Computed values

WZr2Si2 in P4/mbm, no. 127
functional: PET-OMat-S (machine-learned potential)
bulk modulus B: 164 GPa

ilmenite-type NiMnO3, under biaxial strain of -3% in the (0001) plane, other dimensions fixed
functional: r²SCAN
net magnetization: 0.20 μB/atom
experimental value: unstrained NiMnO3 (R-3): saturation moment per atom = 0.152 μB (0 K)

MgPb2Sn3Te6 in C2/m
functional: PET-OMat-S (machine-learned potential)
lowest ω_opt(Γ) (< 0 if imaginary): 16.35 cm^-1

ZnCaO2 in P4/mmm, no. 123
functional: OFR2
heat of formation: -2.07 eV per atom

RuMoVTa in F-43m, no. 216
functional: vdW-DF2
heat of formation: -0.26 eV per atom

Pb2SBr2 in R-3m
functional: LDA
elastic constant C13: 23.27 GPa
elastic constant C33: 39.81 GPa
elastic constant C44: 18.03 GPa
Hill-averaged Poisson ratio: 0.294

CrVO4-type aluminium orthophosphate
functional: PET-OMAD-S (machine-learned potential)
mean κ_lat (T = 300 K): 18.87 W/mK
mean κ_lat of the monoisotopic crystal at room temperature: 18.89 W/mK

MgK2ZnH2F4 in I4/mmm
functional: LDA
heat of formation: -2.31 eV per atom

Al2Ag2SeS3 in C2, no. 5
functional: r²SCAN
ω_max(Γ) of the simulation cell: 437.5 cm^-1

BaRuAs in P4/nmm
functional: PBEsol
remark: without LO-TO splitting
highest optical phonon frequency at Γ: 269 cm^-1

CdCa4 in I4/m, no. 87
functional: r²SCAN
remark: without LO-TO splitting
highest optical phonon frequency at Γ: 168 cm^-1

GaIn5N6 in P31m, no. 157
functional: GW (G0W0@HSE06)
theoretical E_g: 0.85 eV

In2Sc2YN5 in Cm, no. 8, +1.5% isotropic strain within the (001) plane
functional: HSE06
theoretical E_g: 2.28 eV

AlRuCl6 in R-3m, no. 166, uniaxial strain ε = +2% along [0001]
functional: LDA
remark: not the ground state
theoretical E_g: 0.00 eV

GeSb2SeTe3 in R3m, no. 160
functional: r2SCAN+rVV10
remark: without LO-TO splitting
highest optical phonon frequency at Γ: 191 cm^-1

ZnAu5Ba in I-4m2, no. 119
functional: PBEsol
cell volume per atom: 19.8 Å3/atom